First-principles data

compound; space group; case; functional; result
Sr2In6Pb; P-3m1; -; GGA-PBEsol; softest optical mode frequency at q = 0 (negative if unstable) 31.49 cm^-1
GeN₈Si₂Sn₃; #8; external pressure of 5 GPa; r²SCAN; "softest optical mode frequency at q = 0 (negative if unstable) 107.1 cm^-1; average electronic part of the relative permittivity 6.197; n_∞ (orientational average) 2.489"
AsC₂CuMn₄; #187; -; GGA-PBEsol; softest optical mode frequency at q = 0 (negative if unstable) 82.83 cm^-1
Bi₂LaY; #123; -; GGA-PBEsol; softest optical mode frequency at q = 0 (negative if unstable) 45.89 cm^-1
RuRhNiCo; Cmm2; -; PET-OMat-S (machine-learned potential); softest optical mode frequency at q = 0 (negative if unstable) -162.4 cm^-1
GdBi2O4Cl; P4/mmm; -3% biaxial strain in the (001) plane; MACE-MPA-0 (machine-learned potential); softest optical mode frequency at q = 0 (negative if unstable) 59.26 cm^-1
FeCo5Pd; R3m; -; PET-OMat-S (machine-learned potential); softest optical mode frequency at q = 0 (negative if unstable) 47.21 cm^-1
Al₃As₄In₂P; #119; -; PET-MAD-S 1.6 (machine-learned potential); softest optical mode frequency at q = 0 (negative if unstable) 50.21 cm^-1
MnFe2Pb3; Cmmm; -; GGA-PBEsol; softest optical mode frequency at q = 0 (negative if unstable) 58.36 cm^-1
CuNiPdSn; #47; strained +3.6% in shear between [001] and [010]; MACE-MPA-0 (machine-learned potential); softest optical mode frequency at q = 0 (negative if unstable) 99.55 cm^-1
Ru₃Ti₅; #229; -; HSE12s; softest optical mode frequency at q = 0 (negative if unstable) 167.8 cm^-1
LaPtAl; C2/m; -; GGA-PBEsol; softest optical mode frequency at q = 0 (negative if unstable) 69.79 cm^-1